Calculated properties

TiB$_{2}$ (titanium boride) [#191], Fe$_\text{i}$ diffusion by optB86b-vdW on r²SCAN geometries (remark: not checked against measurements; may not be converged with the cell's size) => highest saddle-point energy along the Fe diffusion path relative to bulk Fe 7.58 eV